Calculated properties

Q: What does Boltzmann equation in the hybrid HSE06 give for wolframite-type NiMoO4 (P2/c)?
A: The relative coherence contribution to the lattice thermal conductivity at room temperature (HSE06) is 5.76 % and the mean relative phonon linewidth at room temperature (HSE06) is 2.4 %.

Task: estimate the Boltzmann equation in the hybrid HSE06 result for Gd2Mo3O12 (gadolinium molybdate) (No. 15).
Answer: relative coherence contribution to the lattice thermal conductivity at room temperature (HSE06) 24.45 % and mean relative phonon linewidth at room temperature (HSE06) 3.2 %

Task: estimate the Boltzmann equation in the hybrid HSE06 result for V2PdO6 (No. 15).
Answer: relative coherence contribution to the lattice thermal conductivity at room temperature (HSE06) 7.93 %, max-to-min anisotropy ratio of the phonon thermal conductivity at room temperature from HSE06 BTE calculations 1.56, HSE06 Boltzmann-transport lattice thermal conductivity κl along the poorest-conducting direction at room temperature 3.94 W m⁻¹ K⁻¹, mean relative phonon linewidth at room temperature (HSE06) 2.2 % and orientationally averaged κph at room temperature from the BTE with HSE06 force constants 4.90 W m⁻¹ K⁻¹

Task: estimate the Boltzmann equation in the hybrid HSE06 result for CaGeO3 (calcium metagermanate) (No. 148).
Answer: relative coherence contribution to the lattice thermal conductivity at room temperature (HSE06) 4.92 %, max-to-min anisotropy ratio of the phonon thermal conductivity at room temperature from HSE06 BTE calculations 1.42, HSE06 Boltzmann-transport lattice thermal conductivity κl along the poorest-conducting direction at room temperature 7.69 W m⁻¹ K⁻¹, mean relative phonon linewidth at room temperature (HSE06) 2.1 % and orientationally averaged κph at room temperature from the BTE with HSE06 force constants 9.83 W m⁻¹ K⁻¹